Simulation summary

At the LDA (VWN) level, CsNa2As (space group No. 160) shows a density of states within about 0.2 eV of the Fermi level of 0.298 states/eV per atom and a mean Fermi velocity of 1.285 10⁵ m/s.

According to r2SCAN-L, Nb4VC4 (space group No. 87) has a density of states within about 0.2 eV of the Fermi level of 0.444 states/eV per atom.

According to DFT (LDA), CoCu2Sn4 (space group No. 12) has a density of states within about 0.2 eV of the Fermi level of 0.376 states/eV per atom.

At the r2SCAN+rVV10+SOC level, La2Pd2AlInGa4 (space group Pmm2) shows a density of states within about 0.2 eV of the Fermi level of 0.432 states/eV per atom.

At the hybrid DFT (HSE06) level, Pt3PdNi4 (space group No. 99) shows a density of states within about 0.2 eV of the Fermi level of 0.418 states/eV per atom, a spin polarisation near the Fermi level of -41.51 % and a largest spin moment on one atom of 1.266 μB.

At the rVV10 level, CaCd (space group Fd-3m) shows a density of states within about 0.2 eV of the Fermi level of 0.202 states/eV per atom and a mean Fermi velocity of 5.055 10⁵ m/s.

According to DFT (PBEsol), Sc3Ru2Ga (space group P4/mmm) (+2% biaxial strain in the (001) plane, other dimensions held) has a density of states within about 0.2 eV of the Fermi level of 0.501 states/eV per atom, an energy relative to the unstrained cell of 12.24 meV/atom and a mean in-plane stress, positive in tension of 5.477 GPa.

According to MVS, L12 TiCo3 (space group No. 221) (remark: doubtful) has a density of states within about 0.2 eV of the Fermi level of 0.935 states/eV per atom, a mean Fermi velocity of 2.556 10⁵ m/s, a spin polarisation near the Fermi level of -91.65 % and a largest spin moment on one atom of 1.259 μB.